Task: estimate the r²SCAN result for hexagonal Zr₂VC (P6̄m2).
Answer: formation enthalpy -0.33 eV per atom

Task: estimate the r2SCAN+D3(BJ)-ATM result for rhombohedral CsClF₆ (R3̄).
Answer: formation enthalpy -1.32 eV per atom

Task: estimate the DFT-LDA result for cubic CaIn₃ (Pm3̄m).
Answer: formation enthalpy -0.41 eV per atom

Q: What does r²SCAN give for tetragonal ScZrP₂ (I4₁/amd)?
A: The formation enthalpy is -1.65 eV per atom.

Q: What does GGA-PBEsol give for cubic CaMgLa₂ (Fm3̄m)?
A: The formation enthalpy is 0.03 eV per atom.

Task: estimate the DFT-LDA result for orthorhombic Be₂CdS₂Se (Cmc2₁).
Answer: formation enthalpy -0.91 eV per atom

Q: What does MS-PBEl give for tetragonal KSr₂Ca₃ (P4/mmm) (remark: doubtful: it includes the strain energy of another functional's geometry)?
A: The formation enthalpy is 0.10 eV per atom.

Q: What does GAM give for monoclinic KNaAg₂C₄N₄ (P2/m)?
A: The formation enthalpy is 0.03 eV per atom.